Computed values

- ZrAs2O6F2 (P-3m1): SevenNet-0+D3(BJ) (machine-learned potential) volume per atom 15.7 Å^3/atom
- Y3In2Al (P4/mmm, tetragonal): DFT-PBEsol volume per atom 24.5 Å^3/atom
- In3AlNAs3 (Cm): PET-OMat-S (machine-learned potential) volume per atom 24.1 Å^3/atom
- YAg5 (F-43m): MACE-MPA-0 (machine-learned potential) volume per atom 20.0 Å^3/atom
- NbTiGe (I4/mmm, tetragonal): DFT-HSE06 volume per atom 16.2 Å^3/atom
- Nb2Ir3Pt3 (Fmmm, orthorhombic): HISS volume per atom 14.9 Å^3/atom
- NiAg5 (Cmmm, orthorhombic): EAM (force field) volume per atom 16.3 Å^3/atom
- NbFeSb half-Heusler, (001)-plane biaxial strain: -2%: DFT-PBEsol volume per atom 16.5 Å^3/atom
- HfTiN2S (I4mm, tetragonal), (001)-plane biaxial strain: -1%: AM05 volume per atom 17.9 Å^3/atom
- GeSi4 (C2/m, monoclinic): DFT-r2SCAN volume per atom 20.6 Å^3/atom
- Ti2ZrRh (P4/mmm, tetragonal): DFT-r2SCAN volume per atom 17.2 Å^3/atom
- Mg3Zn2S3Se2 (R3m, rhombohedral), ε_[1-100] = -2.25%, uniaxial: SevenNet-0 (machine-learned potential) volume per atom 23.1 Å^3/atom